Task: estimate the r2SCAN+rVV10 result for Pt(111) [Fm-3m] grown on BaSnF6(11-20) [R-3] (remark: this method failed a lab check: work of separation).
Answer: W_sep 0.441 J/m2

Q: What does HSE06 + SOC give for the GaSb/In0.625Al0.125Ga0.25As0.6875Sb0.3125 heterojunction, pseudomorphic on GaSb(001)?
A: The conduction band step from the first layer to the second layer is -0.567 eV, the valence band step from the second layer to the first layer is 0.347 eV, the computed Eg(first layer) is 0.589 eV and the computed Eg(second layer) is 0.369 eV.

Q: What does r2SCAN+rVV10 give for In2Ge2O7(110) [C2/m] grown on NaErS2(0001) [R-3m]?
A: The W_sep is 0.479 J/m2, the shortest interfacial contact distance is 2.23 angstrom and the dipole-induced potential shift at the interface is 1.93 eV.

Q: What does r2SCAN+rVV10 with HSE06 band edges give for a vertical BiBrTe/GeH heterostructure of monolayers?
A: The conduction band step from the bottom layer to the top layer is -1.35 eV.

Q: What does r2SCAN+rVV10 with HSE06 band edges give for the rhombohedral perovskite-structured LaAlO3(10−14)–Cr(110) interface?
A: The n-type Schottky barrier is 1.05 eV.

Q: What does r2SCAN+rVV10 give for MgF2(100) [P42/mnm] grown on PtS2(0001) [P-3m1]?
A: The W_sep is 0.248 J/m2, the shortest interfacial contact distance is 2.97 angstrom and the dipole-induced potential shift at the interface is 0.183 eV.

Task: estimate the r2SCAN+rVV10 with HSE06 band edges result for Cmcm Ca3VN3(100) on C2/c BiVO4(010).
Answer: valence band step from the substrate to the film 2.33 eV and conduction band step from the substrate to the film 1.10 eV

Task: estimate the r2SCAN+rVV10 with HSE06 band edges result for the As2Te3(201) [C2/m]/CuAlS2(110) [I-42d] heterointerface.
Answer: valence band step from the substrate to the film 0.459 eV and conduction band step from the substrate to the film -2.01 eV

Task: estimate the r2SCAN+rVV10 result for a vertical YOBr/PtO2 heterostructure of monolayers.
Answer: adhesion energy 13.3 meV/Å^2, interfacial distance 3.04 angstrom and interface dipole (ID) -0.102 eV

Task: estimate the r2SCAN+rVV10 result for the matlockite-structured LaOCl(001)–Ni(111) interface.
Answer: film–substrate separation 2.18 angstrom

Task: estimate the r2SCAN+rVV10 result for BiCuS2(001) [Pnma] grown on BaTiO3(100) [P4mm].
Answer: W_sep 0.569 J/m2, shortest interfacial contact distance 1.93 angstrom and dipole-induced potential shift at the interface 2.17 eV

Task: estimate the r2SCAN+rVV10 result for SrTa2O6(100) [Pnma] grown on AlInP2(100) [P-4m2] [zincblende (110)].
Answer: W_sep 1.42 J/m2, shortest interfacial contact distance 1.84 angstrom and dipole-induced potential shift at the interface -2.03 eV

Task: estimate the r2SCAN+rVV10 result for P6/mmm YCu5(10-10) on I41md NbAs(103).
Answer: W_sep 2.47 J/m2, shortest interfacial contact distance 2.22 angstrom and contact potential -1.49 eV

Task: estimate the r2SCAN+rVV10 with HSE06 band edges result for the RbErS2(0001) [R-3m]/Al2O3(0001) [R-3c] heterointerface (remark: 4f levels left out).
Answer: valence band step from the substrate to the film 2.62 eV and conduction band step from the substrate to the film -2.41 eV

Task: estimate the r2SCAN+rVV10 result for WSi2(001) [I4/mmm] grown on ZrSe2(0001) [P-3m1].
Answer: shortest interfacial contact distance 2.44 angstrom and dipole-induced potential shift at the interface -0.640 eV

Q: What does r2SCAN+rVV10 give for Mg3BN3(10-10) [P63/mmc] grown on MoO3(100) [Pnma]?
A: The W_sep is 0.740 J/m2, the shortest interfacial contact distance is 2.04 angstrom and the dipole-induced potential shift at the interface is -2.37 eV.